## LaAsTe [Pnma], neutral As vacancy, 24-atom cell
PBEsol results
computed gap between filled and empty levels: 0.000 eV

## Tl2SnCl6 (111) surface [Fm-3m, no. 225], 17.8 Å film
HSE06@PBE results
electron affinity: 4.51 eV